First-principles data

| Formula | System | Theory | Remark | Result |
|---|---|---|---|---|
| mono-F-terminated Si(100)-(2×1) (one F bonded to each dimer atom) | etch step (*Si)SiF3 + HF(g) → *SiH + SiF4(g) (HF breaking the last Si-Si back bond; once the site has reacted with 2 F2), 1.18 nm² cell | RPBE//r2SCAN+rVV10 | r2SCAN+rVV10 missed its lab check on barriers | activation barrier relative to the adsorbed state 1.61 eV; ΔETS (relative to the separated reactants) 1.75 eV; reverse activation energy from the adsorbed products 3.64 eV; overall energy barrier, desorption included (largest energy rise from any state to any later state) 1.75 eV |
| amorphous SiO2 surface with an OH density of 4.1 nm⁻² | reaction O-SiHMe(OEt)* + H2O → O-SiHMe(OH)* + EtOH (co-reactant's ligand exchange; following O-H* + SiHMe(OEt)2 → O-SiHMe(OEt)* + EtOH; the grafted Si is bonded to one O of the surface), 1.45 nm² cell | r2SCAN+rVV10 | this method missed its lab check on barriers; one patch of a glass that a learned potential made | activation barrier relative to the adsorbed state 0.92 eV; energy of the transition state above the separated reactants 0.43 eV; reverse activation energy from the adsorbed products 0.63 eV |